Computed values

[LAK on r2SCAN geometries] amorphous InGaZnO4, O atom (bonded to 2 In and 1 Zn at 1.92 to 2.12 Å), defect-free, quenched sample 4 (remark: such values missed their lab check; a learned potential made the glass): C_Q (e²qQ/h) of ¹⁷O = 4.51 MHz
[PBEsol] hexagonal close-packed ruthenium metal, Mn_Ru center (remark: this method missed its lab check): trace of the relaxation volume tensor = -2.5 Å3, formation energy sensitivity to equibiaxial tensile strain in the (001) plane, ∂E_form/∂ε = 77 meV/%, dE_f/dε (uniaxial stress ∥ [100], tensile ε > 0) = 28 meV/%
[r2SCAN+rVV10] wurtzite-structure AlN containing 16.7 at.% calcium and 16.7 at.% zirconium relative to total cations, (0001) film at -1% biaxial strain, one quasi-random Al32Ca8Zr8N48 cell (remark: not checked against measurements): low-frequency dielectric constant for E ⊥ c, clamped cell = 10.17, static dielectric constant along c at fixed strain = 12.88
[optB88-vdW//r2SCAN+rVV10] amorphous SiO2 surface with an OH density of 4.1 nm⁻², reaction [C4H12NSi]* + Mo(C6H6)2 → [C4H12NSi]Mo(C6H6)* + C6H6 at a full inhibitor layer of bis(dimethylamino)dimethylsilane (bound by SiMe2(NMe2)2 + H* → SiC4H12N* + C2H7N; 2.1 per nm²), less one molecule per cell,, 1.45 nm² cell (remark: not checked against measurements; from a constrained structure, not a true saddle; one patch of a glass that a learned potential made; the reference layer relaxed to a lower form; the slab has a lower form): activation barrier from the adsorbed state = 2.58 eV
[r2SCAN + a Boltzmann size-effect model] Heusler Rh2CuSn (Fm-3m), (001) top surface, current along [110], single crystal with fully diffuse surfaces (remark: not checked against measurements; its bulk resistivity comes from a calculation that missed its lab check): resistivity at 295 K for a film thickness of 5 nm = 23.8 μΩ·cm, resistivity at 295 K for a film thickness of 10 nm = 15.1 μΩ·cm, resistivity at 295 K for a film thickness of 20 nm = 10.1 μΩ·cm
[ωB97M-V/SMD//B3LYP-D4] wet-etch step in which aqueous HF2⁻ breaks the Ge-Si bond of the SiGe cluster model Ge(SiH3)3-SiH3, 3 further explicit waters, etchant at 1 mol/L, direct path with no adduct (remark: this method missed its lab check): electronic energy of the entrance-channel complex relative to the separated-reactant asymptote = -21.3 kJ mol⁻¹, electronic energy of the transition state relative to the separated reactants (Si-F forms, Ge-F forms, Ge-Si breaks and H transfer) = 126.4 kJ/mol, electronic energy change from the isolated reactants to the product complex = -18.0 kJ mol⁻¹
[PBEsol] B19 AuCd (Pmma): lattice parameter a = 4.7721 Å, unit-cell edge length b = 3.0935 Å, length of lattice vector c = 4.9302 Å; vs experiment: a = 4.76 Å (β', oP4, on the paper's own axes)
[ωB97M-V//ωB97X-D3(BJ)] the gas-phase dissociative ionization e⁻ + Fe(NO) → Fe⁺ + NO + 2 e⁻ (remark: not checked against measurements; a ground state's spin is unsure; spin-contaminated): 0 K thermochemical limit for the reaction = 8.86 eV
[DD-r2SCAN] α-Al2O3 (R-3c), interstitial Ir, net spin 0 μB at charge +3 and 1 μB at charge +2, in a metastable form at charge +3 (remark: the same atoms are lower as another defect; such values missed their lab check): emission FWHM at 0 K for hole capture in charge state +2 = 0.86 eV
[HSE06-D3(BJ)//r2SCAN+rVV10] amorphous HfO2 surface with an OH density of 6.7 nm⁻², reaction O-H* + BuCN → O-(BuCN·H)* (BuCN = pentanenitrile), 1.19 nm² cell (remark: r2SCAN+rVV10 missed its lab check on barriers; one patch of a glass that a learned potential made): activation barrier from the adsorbed state = 1.39 eV, apparent barrier (transition state vs. separated reactants) = 0.16 eV
[HSE06] H_i near the SiO2/Si0.75Ge0.25(001) interface, Si0.75Ge0.25 strained to Si, 1.9 Å into the amorphous SiO2 from interface 2, bonded to 1 O at charge +1, bonded to 1 Si at charge -1 (remark: one site in one model; a metastable level; a lower state of another sort isn't counted; the H stays a proton, with its electrons on the stack's own atoms; this method missed its lab check): Fermi level position above the Si0.75Ge0.25 VBM where the stable charge state changes between +1 and 0 = 0.74 eV, E_c − E(+1/0), Si0.75Ge0.25 = 0.17 eV, Fermi level above the amorphous SiO2 VBM at which charge states +1 and 0 have equal formation energy = 5.02 eV, E_CBM(a-SiO2) − ε(+1/0) = 2.45 eV
[harmonic transition-state theory on optB88-vdW//rev-vdW-DF2] reaction dmap* + O* → CH3N(CH2)CH2CH(CH3)O* + OH* on Ni(111), dmap: 1-dimethylamino-2-propoxide (remark: the same calculation in rev-vdW-DF2 missed its lab check on barriers): log10 of the forward rate coefficient in s⁻¹ per surface site at 200 °C, for unit coverages of the reactants = -1.7, log10 of the forward rate coefficient in s⁻¹ per surface site at 300 °C, for unit coverages of the reactants = 0.8, log10 of the forward rate coefficient in s⁻¹ per surface site at 400 °C, for unit coverages of the reactants = 2.6, log10 k_b (s⁻¹ per site, unit coverages) at 300 °C = 3.0